{"compound": "MgB2SeS3", "space_group": "Cm", "system": "+0.75% biaxial strain in the (100) plane", "method": "HSE06+BSE", "n_BSE(589 nm)": 2.465}
{"compound": "Pd4GeSi", "space_group": "P4/mmm", "method": "LDA", "electronic density of states near the Fermi level (within about 0.2 eV) [states/eV per atom]": 0.295}
{"compound": "Pb3Si5", "space_group": "I-42m", "system": "at the lattice parameters of Sn3Si5", "method": "SevenNet-0 (machine-learned potential)", "remark": "without LO-TO splitting", "highest Γ-point phonon frequency [cm^-1]": 456}
{"compound": "BaIn2Se4", "space_group": "I422", "method": "r²SCAN+SOC", "direction-averaged hole mass m_h (harmonic mean) [mₑ]": 0.700}
{"compound": "ordered Sn0.5Ge0.5Se2", "space_group": "C2", "method": "vdW-DF2", "remark": "doubtful: it relaxed to a cell whose proportions differ from the given one's by over 8%; without LO-TO splitting", "highest Γ-point phonon frequency [cm^-1]": 247}
{"compound": "Sr4AsBiO", "space_group": "I4mm", "method": "r²SCAN", "remark": "without LO-TO splitting", "highest Γ-point phonon frequency [cm^-1]": 309}
{"compound": "ZnCu2I4", "space_group": "P-42m", "method": "HSE", "direction-averaged hole mass m_h (harmonic mean) [mₑ]": 0.570}
{"compound": "AuAgMg2Ba", "space_group": "I4mm", "method": "r²SCAN", "ρλ along the c-axis [10⁻¹⁶ Ω m²]": 22.18}
{"compound": "MgLu3O", "space_group": "Pm-3m", "system": "+3% biaxial strain in the (111) plane", "method": "r²SCAN+D4", "electronic density of states near the Fermi level (within about 0.2 eV) [states/eV per atom]": 0.530}
{"compound": "RhNiF6", "space_group": "R-3", "system": "biaxial ε_∥ = +1.2%, (0001) plane", "method": "r²SCAN", "largest local spin magnetic moment μ_spin [μB]": 1.804, "energy difference ΔE with respect to the unstrained lattice [meV per atom]": 0.544, "⟨σ_∥⟩ (tension positive) [GPa]": 0.615}
{"compound": "EuSnSeTe", "space_group": "R-3m", "method": "GGA-PBEsol", "lowest zone-centre optic mode frequency (negative when imaginary) [cm^-1]": 33.69}
{"compound": "K3Bi3TeS2Se3", "space_group": "Cm", "method": "GGA-PBEsol", "E_form [eV/atom]": -0.76}
{"compound": "ordered Sn0.25Ge0.75Se0.25Te0.75", "space_group": "Pm", "system": "biaxial ε_∥ = -1.5%, (001) plane", "method": "LDA", "atomic volume [A^3/atom]": 25.2}
{"compound": "RhSrGe3", "space_group": "I4mm", "system": "at 2.5 gigapascals", "method": "r²SCAN", "remark": "without LO-TO splitting", "highest Γ-point phonon frequency [cm^-1]": 247}
{"compound": "V3TaC4", "space_group": "Pm-3m", "method": "GGA-PBEsol", "remark": "without LO-TO splitting", "highest Γ-point phonon frequency [cm^-1]": 762}
{"compound": "Zn2CaPCl3", "space_group": "Pm", "method": "GGA-PBEsol", "E_form [eV/atom]": -1.19}